First-principles data

Al6As5P [P-4m2] / r2SCAN meta-GGA / directionally averaged hole effective mass (harmonic mean) 0.284 m_e
Mg3ZnHg2O6 [Pm] / DFT (PBEsol) / low-frequency dielectric constant 12.2
HfMoS3Te [P3m1], +1.6% biaxial strain in the (0001) plane / optPBE-vdW / atomic volume 23.1 Å^3/atom
Ir3RuSr8 [Pm-3m] / DFT (PBEsol) / atomic volume 30.2 Å^3/atom
Cs3SO4F [P-43m] / r2SCAN meta-GGA / lowest q = 0 optical phonon frequency ν_opt (minus sign if imaginary) -38.53 cm^-1
GaMg3N3 [P4/mmm] / SevenNet-0 (machine-learned potential) / Hill-averaged shear modulus G_H 47.60 GPa / Young's modulus E in the Hill approximation 125.6 GPa / C11 246.2 GPa / C12 76.78 GPa / C13 48.20 GPa / C33 213.9 GPa
AuTa5 [C2/m] / HSE06 hybrid DFT / DOS near E_F (about ±0.2 eV) 0.585 states/eV per atom
Ga3AlN2P2 [P3m1], -0.75% uniaxial strain along [11-20] / vdW-DF-C09 / DOS near E_F (about ±0.2 eV) 0.092 states/eV per atom
AgCu [P-3m1] / optPBE-vdW / E_form 0.09 eV/atom
As4Ga2In5N3 [R3m] / r2SCAN meta-GGA / mass density 5.931 g cm⁻³ / mean nearest-neighbour (NN) spacing 2.279 Å / lattice parameter a 3.873 Å / c-axis lattice parameter 68.22 Å / avg. NN distance at the N site (4 neighbors) 2.249 Å
rock-salt PbSe, -1% biaxial strain in the (110) plane / rev-vdW-DF2 / lowest q = 0 optical phonon frequency ν_opt (minus sign if imaginary) 46.16 cm^-1
Br6HOs [C2/m], at 8 GPa / r²SCAN+D3(BJ) / net magnetization 0.00 Bohr magnetons per atom
AgAuBaS2 [Cmme] / DFT-LDA / computed band-gap energy 0.72 eV
YNi3Al4 [Im-3m] / WC / DOS near E_F (about ±0.4 eV) 0.961 states/eV per atom
Au2NiZn [P4mm] / HSE06 hybrid DFT / DOS near E_F (about ±0.2 eV) 0.286 states/eV per atom / avg. Fermi velocity v_F 8.814 10⁵ m/s
NiAgCu3 [Imm2], -1.5% biaxial strain in the (001) plane / r2SCAN meta-GGA / DOS near E_F (about ±0.2 eV) 0.429 states/eV per atom
ordered Cd0.25Hg0.75O [Pm-3m] / rMS-RPBEl / DOS near E_F (about ±0.4 eV) 0.290 states/eV per atom
ordered Zr0.5Ti0.5PdSi2 [P4mm] / DFT (PBEsol) / atomic volume 15.1 Å^3/atom
MgHg2Te3 [I-4m2] / PET-MAD-S 1.6 (machine-learned potential) / atomic volume 34.9 Å^3/atom
B2CaO6Si [R-3], -1% biaxial strain in the (11-20) plane / r2SCAN meta-GGA / low-frequency dielectric constant 8.3
CdSe3Zn2 [I212121] / HSE06 hybrid DFT / atomic volume 22.4 Å^3/atom
alpha-GeTe [R3m], +2% uniaxial strain along [11-20] / DFT (PBEsol) / computed lowest direct band-gap energy E_dir 0.453 eV
Ba2Br2FH [P-4m2] / r2SCAN meta-GGA / atomic volume 25.4 Å^3/atom
AlKO2 [P-3m1] / DFT (PBEsol) / lowest q = 0 optical phonon frequency ν_opt (minus sign if imaginary) 108.7 cm^-1 / directionally averaged lattice thermal conductivity κ_L at 300 K 15.45 W/mK / 300 K lattice thermal conductivity (LTC) transverse to the c axis 17.17 W/mK / κ_L along the c axis at 300 K 12.01 W/mK / directionally averaged lattice thermal conductivity at 300 K without isotope scattering 15.55 W/mK
MoO6Ra2Y [Fm-3m], -1.5% biaxial strain in the (001) plane / PET-MAD-S 1.6 (machine-learned potential) (remark: without LO-TO splitting) / ω_max(Γ) 681 cm^-1
Ag2O4Rb2Th [C2/m] / r2SCAN meta-GGA / atomic volume 19.5 Å^3/atom
CdGeO3 [R-3], on the lattice of ZnGeO3 / r2SCAN meta-GGA / lowest q = 0 optical phonon frequency ν_opt (minus sign if imaginary) 135.8 cm^-1 / relative permittivity ε_r (electronic contribution, averaged over directions) 3.956 / direction-averaged n(0) 1.989 / birefringence Δn (n_e − n_o) -0.039
Li2CdSnBr6 [R3] / GLLB-SC / computed band-gap energy 3.73 eV
CoNiAg [Imm2], on the lattice of CoNiCu / DFT (PBEsol) / net magnetization 0.71 Bohr magnetons per atom
P3Se2TeY6 [C2/m] / r²SCAN+D3(BJ) / atomic volume 23.9 Å^3/atom
Cu4MnSe4 [I-42m] / PET-OMat-S (machine-learned potential) / atomic volume 19.8 Å^3/atom
ordered Mg0.125Zn0.875O [P3m1], -1.5% biaxial strain in the (0001) plane / MACE-MPA-0 (machine-learned potential) / E_strained − E_unstrained 3.797 meV atom⁻¹ / ⟨σ_∥⟩ (tension positive) -3.329 GPa